Q: What does r²SCAN give for an In atom (bonded to 5 O; 2.78 Å from the defect) at interstitial H (charge -1; as a hydroxyl; nearest metals Zn at 2.3 Å, In at 2.6 Å, In at 2.7 Å, In at 2.8 Å and Ga at 2.9 Å) in amorphous InGaZnO4 of low density (4.75 g/cm³) (remark: not checked against measurements; a learned potential made the glass; metals trap two of the electrons, and in HSE06 such forms are almost never as stable as charge +1; includes a lasting rearrangement of the glass; without the cell's charged background, about 0.2 eV higher per unit of positive charge; with the core hole its sign may differ)?
A: The initial-state In 1s core-level binding energy shift relative to the In average in the defect-free film is 0.02 eV and the In 1s binding energy shift in the initial-state approximation, relative to the same atom without the defect is -0.02 eV.